Calculated properties

gas-phase dissociation 2-C5F8⁺ → CF3CFCCCF3⁺ + F, parent molecule: octafluoro-2-pentyne; ωB97M-V//ωB97X-D3(BJ) (remark: not checked against measurements); reaction energy for dissociation at 0 K 2.04 eV
gas-phase dissociation PhCN⁺ → Ph⁺ + CN, parent molecule: benzonitrile; ωB97M-V//ωB97X-D3(BJ) (remark: not checked against measurements); reaction energy for dissociation at 0 K 4.55 eV
the gas-phase dissociation WO2(OH)⁺ → WO2 + OH⁺; ωB97M-V//ωB97X-D3(BJ) (remark: not checked against measurements; spin-contaminated); reaction energy for dissociation at 0 K 9.09 eV
gas-phase dissociation SiI(NMe2)3⁺ → Si(NMe2)3 + I⁺; ωB97M-V//ωB97X-D3(BJ) (remark: not checked against measurements); reaction energy for dissociation at 0 K 6.26 eV
the gas-phase dissociation WCpH⁻ → WCp⁻ + H; ωB97M-V//ωB97X-D3(BJ) (remark: not checked against measurements; a ground state's spin is unsure); reaction energy for dissociation at 0 K 3.60 eV
gas-phase dissociation GeCl3(NHMe)⁺ → GeCl2(NHMe)⁺ + Cl; ωB97M-V//ωB97X-D3(BJ) (remark: not checked against measurements); reaction energy for dissociation at 0 K 2.27 eV
gas-phase dissociation Si(SiMe3)Cl3⁺ → SiCl3⁺ + SiMe3; ωB97M-V//ωB97X-D3(BJ) (remark: not checked against measurements); reaction energy for dissociation at 0 K 2.53 eV
gas-phase dissociation Co(allyl)(CO)2⁺ → Co(allyl)(CO)⁺ + CO; ωB97M-V//ωB97X-D3(BJ) (remark: not checked against measurements; far from the other functionals; the double hybrid and the other functionals disagree; spin-contaminated); reaction energy for dissociation at 0 K 1.52 eV